r2SCAN gives one impact of a neutral 25 eV Ar atom on clean Si(100)-p(2×2) with buckled dimers (incident at 55° from the normal, on a line that passes 0.80 Å from Si at the top and 1.31 Å from Si 1.4 Å below the top, slab at 0 K) (remark: not checked against measurements; not converged with the k-mesh; one trajectory, not a mean) a lasting energy change (of the relaxed slab and whatever left it, at rest, over the untouched slab and the free projectile) of 3.30 eV.
r2SCAN+rVV10 on r2SCAN geometries gives one impact of a neutral 50 eV Ar atom on α-quartz SiO₂(0001) with 9.7 geminal silanols per nm² after 6.3 OH per nm² were exchanged for F (incident along the normal, aimed at a point 0.1 Å from the highest Si atom, on a line that passes 1.10 Å from F 0.1 Å above the top and 1.50 Å from O 0.4 Å below the top, slab at 0 K) (remark: not checked against measurements; one trajectory, not a mean) a lasting energy change (of the relaxed slab and whatever left it, at rest, over the untouched slab and the free projectile) of 6.88 eV.
PBEsol on r2SCAN geometries gives one impact of a neutral 50 eV Ar atom on bare amorphous Al₂O₃ (incidence along the surface normal, lateral distance 0.79 Å to the O atom 0.6 Å below the top and 0.88 Å to the Al atom 1.2 Å below the top, slab temperature 0 K) (remark: not checked against measurements; one trajectory, not a mean; a learned potential made the glass) a lasting energy change (of the relaxed slab and whatever left it, at rest, over the untouched slab and the free projectile) of 1.31 eV.